DFT results

compound  symmetry  functional  remark  net spin moment [μ_B/atom]
Ag-Hg compound AgHg2  I4/mcm, tetragonal  DFT (PBEsol)  -  0.00
Hg3TeS2  C2, monoclinic  r2SCANh  -  0.00
thulium nickel arsenide TmNi3As2  Pmmn, orthorhombic  r2SCAN+rVV10  4f moments left out  0.00
Mg2Rh5ZnB2  P4/mbm  r2SCAN meta-GGA  -  0.00
Ti-Ru-Ir compound Ti2RuIr  Fm-3m, cubic  r2SCAN+rVV10  the magnetic order is undecided  0.03
Ba-Mg compound BaMg11  I4_1/amd, tetragonal  r2SCAN meta-GGA  -  0.00
Al3AgAs2Te2  Cmm2, orthorhombic  r2SCAN+rVV10  -  0.00
Gd-Ni-Cd compound GdNi2Cd  Pmma, orthorhombic  r2SCAN meta-GGA  the magnetic order is undecided  1.78
tantalum ruthenium silicide TaRuSi  Ima2, orthorhombic  r2SCAN meta-GGA  -  0.00
zirconium zinc nitride Zr2ZnN  Cmcm, orthorhombic  DFT (PBEsol)  -  0.00
indium tungstate (In2W3O12)  Pbcn, orthorhombic  HSE06 hybrid DFT  -  0.00
Na2O2·8H2O  C2/c, monoclinic  r2SCAN meta-GGA  -  0.00
hafnium tin technetium oxide Hf12Sn3TcO32  C2, monoclinic  PBE0  the magnetic order is undecided  0.06
Y11NiAl20O48  F222  r2SCAN meta-GGA  the magnetic order is undecided  0.04
LiGeTaO5  C2/c, monoclinic  r2SCAN meta-GGA  -  0.00
Y11Ge10  I4/mmm  r2SCAN meta-GGA  -  0.00